Computed values

Si(100) (2×1) surface with two H per dimer, one on each dimer atom, reaction Si-H* + BCl3 → Si-BCl2* + HCl (ligand exchange on a hydrogen-ended surface), 1.18 nm² slab cell by ωB97M-V//r²SCAN+rVV10 with a CCSD(T) cluster correction (remark: not checked against measurements) → activation barrier from the adsorbed state 1.72 eV, transition state energy with respect to the isolated reactants 1.40 eV, reverse reaction barrier relative to the adsorbed product state 1.09 eV, overall activation energy, largest rise from any state to a later one, with desorption included 1.72 eV
methylated a-SiO₂ (SiOCH model) with 2.8 Si-CH₃ and 1.4 OH per nm², reaction O-H* + Si2Cl6 → O-SiCl3* + SiHCl3, lateral cell area: 1.45 nm² by optB88-vdW//r²SCAN+rVV10 (remark: r2SCAN+rVV10 missed its lab check on barriers; one patch of a glass that a learned potential made; the slab may have a lower form) → E_a from the adsorbed state 1.54 eV, TS energy relative to separated reactants 0.80 eV